With r2SCAN+rVV10, we obtain for Ba2CaPt4Bi3 (P-4m2) an interband ε2 (3 eV) of 11 and an interband ε2 (5 eV) of 7.7. With r2SCAN, we obtain for KYb(CO3)2 (C2/c) a field gradient Vzz (K) of 0.85 ×10²¹ V/m², a field gradient's asymmetry (K) of 0.50, a quadrupole coupling size (K) of 1.24 MHz, a highest NQR line (K) of 0.648 MHz, a field gradient Vzz (C) of 2.85 ×10²¹ V/m² and a field gradient's asymmetry (C) of 0.28.